Simulation summary

PBEsol run on ordered Sn0.5Ge0.5(100) surface (Pmma), slab thickness 4.3 Å, H-passivated finished: surface energy relative to the bulk and H2 molecules = 0.365 J/m²
HSE06@PBE run on GaAlN2 (P3m1) finished: calculated band gap = 3.97 eV
rev-vdW-DF2 run on TiPtSi(110) surface (F-43m), 4.2 Å thick film finished: work function = 4.31 eV
PBEsol run on PbSn(100) surface (Pmma), 4.7 Å thick film finished: surface energy = 0.37 J/m2
PBE run on HfZrSi2O8 (I-4m2), neutral Si vacancy (site 1 of 2), 36-atom cell finished: net spin moment of the cell = 4 μB, largest spin moment on one atom = 0.904 μB
rSCAN run on ordered W0.5Mo0.5N (P3m1), ε_biaxial = -2%, strain plane (0001) finished: density of states within about 0.4 eV of the Fermi level = 0.355 states/eV per atom
vdW-DF-cx run on 9R Li finished: density of states within about 0.4 eV of the Fermi level = 0.471 states/eV per atom
SevenNet-0 (machine-learned potential) run on GaTe, freestanding sheet finished: mean in-plane Young's modulus of the sheet = 47.76 N/m
PBEsol run on ZrCuSi2 (P4/nmm), Al substituting for Si (8-fold site), 1 in 16 finished: density of states within about 0.4 eV of the Fermi level = 0.416 states/eV per atom
PET-OMat-S (machine-learned potential) run on V6As5P (P-62m) finished: formation energy = -0.51 eV/atom
PBE+D4 run on Cd3F2Br4 (I4/mmm), (100) surface, 16.2 Å film (remark: doubtful: it includes the strain energy of another functional's geometry) finished: surface energy = 0.18 J/m2
r2SCAN run on PbFCl(11-20) surface (P63/mmc), 6.4 Å thick film finished: mean distance to the nearest neighbour = 2.524 Å, distance between the film's outermost nuclei = 4.161 Å, shortest distance between two atoms = 2.239 Å